First-principles data

compound & system & functional & remark & segregation energy from the film's middle (negative if favorable) [eV per Al] \\
\hline
M-phase (P21/c) HfO2 (001) film with 6 layers of metal ions and vacuum on both sides & 2×1 cell, bare, doped with 2 Al for Hf and 1 O vacancy per 53 Å² cell, dopants in the outermost cation layer & r2SCAN+rVV10 & this method missed its lab check & -1.285 \\